r2SCAN gives a (01-12)-oriented Ca2Pd3Ag14 surface (space group R-3m) an electron work function of 4.01 eV.
r2SCAN predicts that a (109)-oriented Fe5Co4 surface (space group I4/mmm) has an electron work function of 4.92 eV.
r2SCAN predicts that a (13-2)-oriented Au4Zn surface (space group C2/m) has an electron work function of 5.10 eV.
r2SCAN predicts that a (10-11)-oriented CoTe surface (space group P6_3/mmc) has an electron work function of 4.89 eV.